Task: estimate the PET-OMAD-S (machine-learned potential) result for tetragonal LuZnGa3 (I4mm).
Answer: elastic constant C11 73.76 GPa, elastic constant C12 90.64 GPa, elastic constant C13 55.85 GPa, elastic constant C33 128.9 GPa and elastic constant C44 -3.10 GPa

Task: estimate the GGA-PBEsol result for trigonal Mg3Cu3S4Te2 (P3m1) (under 4 GPa) (remark: without LO-TO splitting).
Answer: highest phonon wavenumber at q = 0 (without LO–TO splitting) 435 cm-1

Task: estimate the PET-OMAD-S (machine-learned potential) result for Mg2SeTe (R-3m) (at 1 GPa).
Answer: mean atomic volume 22.5 Å^3/atom

Task: estimate the HSE result for monoclinic LiCuGa2Se2S2 (C2).
Answer: computed VBM–CBM gap 2.54 eV